Calculated properties

crystal, case, functional, remark, "calculated band-gap energy (of a single domain, on the supercell's k-mesh) [eV]", "calculated band-gap energy (with the walls, on the supercell's k-mesh) [eV]", ΔEv (relative to single domain) [eV], change in conduction band minimum from the single-domain value [eV]
180° polarization domain wall on (11-20) in wurtzite-structure AlN, "(11-20) armchair IDB, εxx = εyy = -4% with z ∥ c", r²SCAN+rVV10, not checked against measurements; small changes of the gap are unreliable, 5.34, 5.41, -0.06, 0.01